First-principles data

With DD-r2SCANH with spin-orbit coupling, we obtain for TlHClF (Ima2) a theoretical band gap E_g of 4.9 eV. With HSE06, we obtain for Pt2Te3 (P-3m1) a theoretical band gap E_g of 0.0 eV. With r2SCAN, we obtain for ReBeB4 (P-6m2, #187) a theoretical band gap E_g of 0.0 eV. With HSE06, we obtain for Cs2SiAs2 (Ibam) a theoretical band gap E_g of 1.8 eV. Calculations on Rb2TlIBr2 (P-3m1, #164) with DD-RSH-CAM with spin-orbit coupling yield a theoretical band gap E_g of 4.5 eV. With r2SCAN, we obtain for TaCrH3 (P4/nmm, #129) a theoretical band gap E_g of 0.0 eV. As measured, FeSe2 (Pnnm) has a band gap of 0.9 eV. With HSE06, we obtain for FeSe2 (Pa-3, #205) a theoretical band gap E_g of 1.5 eV. With PBEsol, we obtain for LuPt (Cmcm, #63) a theoretical band gap E_g of 0.0 eV. With r2SCAN, we obtain for ordered Mg0.5Zn0.5Ga3 (Fm-3m, #225) a theoretical band gap E_g of 0.0 eV. Calculations on LiRaP (P4/nmm, #129) with HSE06 yield a theoretical band gap E_g of 0.8 eV. With HSE06, we obtain for NaSn(SO4)F (P-1, #2) a theoretical band gap E_g of 4.7 eV. In the lab, PbO (tetragonal, P4/nmm) shows a band gap of 1.9 eV (indirect). Calculations on PbO (C2/c, #15) with DD-r2SCANH with spin-orbit coupling yield a theoretical band gap E_g of 3.1 eV. With HSE06, we obtain for MgAl2Se4 (R-3m, #166) a theoretical band gap E_g of 2.1 eV. Measurements on TiO2 (P42/mnm) find a band gap of 3.03 eV (rutile, bulk). Calculations on rutile (TiO2) with GW (G₀W₀@r2SCAN) yield a theoretical band gap E_g of 3.4 eV. Calculations on Zr3Ga (Pnma, #62) with PBE yield a theoretical band gap E_g of 0.0 eV. With HSE06, we obtain for Ca2SnAsBr5 (P3m1, #156) a theoretical band gap E_g of 1.9 eV.